Computed values

TeO₃ (R32), carriers: electrons
functional: HSE06
HSE06 electron effective mass along the lightest direction: 0.34 mₑ
maximum eigenvalue of the electron effective mass tensor at the HSE06 level: 0.51 mₑ
assured m*_DOS,e (HSE06): 0.37 mₑ
electron complexity factor (HSE06): 1
assured Fermi surface complexity factor for electrons from HSE06: 1
HSE06 minimum direct CB1–CB2 splitting near the CBM: 0.81 eV